DFT results

When As on Ge's site in Sn3GeO8 (Immm) is calculated with the study of a defect (r2SCAN, against HSE06's band edges, with one trapped carrier's self-interaction removed), the ΔHf of the defect at EF = E_VBM + Eg/2 in its most favorable growth limit is -0.63 eV and the formation energy of the defect on its preferred site (Fermi level at midgap, most favourable chemical potentials) is -0.63 eV.
When an AgSnTe2(10-17) slab (#166) is calculated with r2SCAN+rVV10, the work function Φ is 4.69 eV.